First-principles data

a-SiO₂ on a-InGaZnO₄, added S atom (bonded to 1 Si at 2.13 Å, 1 Ga at 2.31 Å and 1 In at 2.60 Å; 0.7 Å into the amorphous InGaZnO4 from the interface) at an O vacancy with added S (charge 0; 0.7 Å into the amorphous InGaZnO4 from the interface) in a stack
functional: PBEsol ΔSCF on HSE06 geometries
remark: atoms' shifts narrowly missed their lab check; one small model of the interface
core-level S 2p3/2 binding energy (from the valence band maximum of amorphous InGaZnO4, calibrated to one measured line): 160.02 eV